{"formula": "Co7H", "sg": "R-3m", "xc": "PBEsol", "magnetic moment [Bohr magnetons per atom]": 1.33}
{"formula": "MnB3", "sg": "C2/m", "xc": "r2SCAN", "average volume per atom [Å3/atom]": 7.4}
{"formula": "NaYC2O6", "sg": "Pmc21", "xc": "HSE06", "heat of formation [eV/atom]": -2.19}
{"formula": "TaC2O6", "sg": "Imma", "xc": "r²SCAN+rVV10", "average volume per atom [Å3/atom]": 12.9}